Q: What does r2SCAN give for tetragonal Mn5Fe3N2 (I4/mmm, tetragonal)?
A: The formation energy from the elements is -0.23 eV/atom.